Calculated properties

Crystal & Case & Method & Remark & Result \\
\hline
the gas-phase ligand exchange Ga(C2H5)F2 + Zn(C2H5)2 → Ga(C2H5)2F + Zn(C2H5)F & - & ωB97M-V//ωB97X-D3(BJ) & not checked against measurements & ΔHr(T = 298 K) -13.3 kJ/mol; Gibbs free energy of the products relative to the reactants at 100 °C and 1 bar -9.5 kJ/mol; Gibbs free energy of the products relative to the reactants at 200 °C and 1 bar -8.5 kJ/mol; Gibbs free energy of the products relative to the reactants at 300 °C and 1 bar -7.6 kJ/mol; Gibbs free energy of the products relative to the reactants at 400 °C and 1 bar -6.6 kJ/mol \\
gas-phase abstraction pathway from YCl3 + CH3 to YCl2 + CH3Cl & - & ωB97M-V//ωB97X-D3(BJ) & this method missed its lab check on transition metals' reaction enthalpies & ΔHr(T = 298 K) 161.8 kJ/mol; Gibbs free energy of the products relative to the reactants at 100 °C and 1 bar 158.5 kJ/mol; Gibbs free energy of the products relative to the reactants at 200 °C and 1 bar 157.6 kJ/mol; Gibbs free energy of the products relative to the reactants at 300 °C and 1 bar 156.9 kJ/mol; Gibbs free energy of the products relative to the reactants at 400 °C and 1 bar 156.3 kJ/mol \\
gas-phase abstraction Rh(MeCp)(chd) + O → Rh(cyclo[C(CH2)CHCHCHCH])(chd) + OH & chd: 1,3-cyclohexadiene & ωB97M-V//ωB97X-D3(BJ) & this method missed its lab check on transition metals' reaction enthalpies & ΔHr(T = 298 K) -45.7 kJ/mol; Gibbs free energy of the products relative to the reactants at 100 °C and 1 bar -55.0 kJ/mol; Gibbs free energy of the products relative to the reactants at 200 °C and 1 bar -57.7 kJ/mol; Gibbs free energy of the products relative to the reactants at 300 °C and 1 bar -60.6 kJ/mol; Gibbs free energy of the products relative to the reactants at 400 °C and 1 bar -63.5 kJ/mol \\
the gas-phase silylation SiF4 + Si2Cl6 → SiCl3SiF3 + SiCl3F & - & PW6B95-D3(BJ)//ωB97X-D3(BJ) & not checked against measurements & ΔHr(T = 298 K) 23.8 kJ/mol \\
reaction of TiCl4 with PH3 to form Ti(PH2)Cl3 and HCl in the gas phase & - & PW6B95-D3(BJ)//ωB97X-D3(BJ) & the same calculation in ωB97M-V missed its lab check on transition metals' reaction enthalpies & ΔHr(T = 298 K) 114.5 kJ/mol \\
gas-phase ligand exchange between WBr5 and TiCl4 to form WBr4Cl and TiBrCl3 & - & r²SCAN-D4//ωB97X-D3(BJ) & not checked against measurements; strong spin-orbit coupling is left out & ΔHr(T = 298 K) -1.3 kJ/mol \\
the gas-phase protolysis HfH2Cl2 + H2 → HfH3Cl + HCl & - & PBE0-D3(BJ)//ωB97X-D3(BJ) & the same calculation in ωB97M-V missed its lab check on transition metals' reaction enthalpies & ΔHr(T = 298 K) 206.1 kJ/mol \\
gas-phase ligand exchange between SiF4 and SiH(CH3)3 to form SiHF3 and SiF(CH3)3 & - & r²SCAN-D4//ωB97X-D3(BJ) & not checked against measurements & ΔHr(T = 298 K) -9.3 kJ/mol \\
reaction of Ga(C2H5)2F with HF to form Ga(C2H5)F2 and C2H6 in the gas phase & - & PBE0-D3(BJ)//ωB97X-D3(BJ) & - & ΔHr(T = 298 K) -102.6 kJ/mol \\
reaction of TiH3I with H2 to form TiH4 and HI in the gas phase & - & ωB97M-V//ωB97X-D3(BJ) & this method missed its lab check on transition metals' reaction enthalpies & ΔHr(T = 298 K) 175.0 kJ/mol; Gibbs free energy of the products relative to the reactants at 100 °C and 1 bar 172.2 kJ/mol; Gibbs free energy of the products relative to the reactants at 200 °C and 1 bar 171.8 kJ/mol; Gibbs free energy of the products relative to the reactants at 300 °C and 1 bar 171.6 kJ/mol; Gibbs free energy of the products relative to the reactants at 400 °C and 1 bar 171.4 kJ/mol \\
gas-phase ligand exchange Sc(Me-amd)Cp2 + SiH2Cl2 → ScCp2Cl + SiH2ClN(C(CH3)(NCH3))(CH3) & Me-amd: N,N'-dimethylacetamidinate & r²SCAN-D4//ωB97X-D3(BJ) & not checked against measurements & ΔHr(T = 298 K) -1.7 kJ/mol \\
HfCl4 + CH3C(O)OH → Hf(CH3C(O)O)Cl3 + HCl (protonolysis, gas phase) & - & ωB97M-V//ωB97X-D3(BJ) & this method missed its lab check on transition metals' reaction enthalpies & ΔHr(T = 298 K) -21.0 kJ/mol; Gibbs free energy of the products relative to the reactants at 100 °C and 1 bar -18.0 kJ/mol; Gibbs free energy of the products relative to the reactants at 200 °C and 1 bar -16.8 kJ/mol; Gibbs free energy of the products relative to the reactants at 300 °C and 1 bar -15.7 kJ/mol; Gibbs free energy of the products relative to the reactants at 400 °C and 1 bar -14.6 kJ/mol \\
gas-phase abstraction Rh(EtCp)(cod) + CH3 → Rh(cyclo[CH2CH2CHCHCH2CHCHCH])(EtCp) + CH4 & cod: 1,5-cyclooctadiene & PW6B95-D3(BJ)//ωB97X-D3(BJ) & the same calculation in ωB97M-V missed its lab check on transition metals' reaction enthalpies & ΔHr(T = 298 K) -81.3 kJ/mol \\
reaction of Al(C2H5)2(OH) with H2O to form Al(C2H5)(OH)2 and C2H6 in the gas phase & - & CCSD(T)//ωB97X-D3(BJ) & - & ΔHr(T = 298 K) -151.5 kJ/mol \\
reaction of RhCl3 with CH3SH to form Rh(CH3S)Cl2 and HCl in the gas phase & - & ωB97M-V//ωB97X-D3(BJ) & this method missed its lab check on transition metals' reaction enthalpies; a ground state's spin is unsure & ΔHr(T = 298 K) -74.9 kJ/mol; Gibbs free energy of the products relative to the reactants at 100 °C and 1 bar -74.4 kJ/mol; Gibbs free energy of the products relative to the reactants at 200 °C and 1 bar -74.2 kJ/mol; Gibbs free energy of the products relative to the reactants at 300 °C and 1 bar -74.1 kJ/mol; Gibbs free energy of the products relative to the reactants at 400 °C and 1 bar -74.1 kJ/mol \\